First-principles data

zinc-blende gallium phosphide, N-vacancy pair (N(P)–V(Ga)), charge -2, spin 1/2, about C1 symmetry, nucleus: P with 4 Ga at 2.36 to 2.41 Å, 3.96 Å from the atom with the most spin | DD-PBE0 on HSE06 geometries (remark: the isotropic part lacks core polarization) | isotropic ³¹P hyperfine coupling a: 34.8 MHz | axial ³¹P hyperfine coupling b (A∥ = a + 2b): 15.9 MHz
cubic indium phosphide (F-43m, #216), P-P pair (P(In)–P(In)), charge -1, spin 1/2, about C1 symmetry, nucleus: P with 3 P at 2.22 to 2.26 Å, part of the defect, 4.81 Å from the atom with the most spin | PBEsol on HSE06 geometries (remark: this charge is never the stable one; rough, as it's sensitive to the k-mesh; the isotropic part lacks core polarization; in a test radical the isotropic part was over 25% off the all-electron value) | isotropic ³¹P hyperfine coupling a: 0.98 MHz | axial ³¹P hyperfine coupling b (A∥ = a + 2b): 3.89 MHz